Calculated properties

formula  method  remark  formation energy (against CH4(g), H2O(g) and H2(g)) [eV]
c-C(CH₂CH₂)CH(O)CHCHCHCH/Ru(101̄5)  RPBE//rev-vdW-DF2  the same calculation in rev-vdW-DF2 missed its lab check  9.25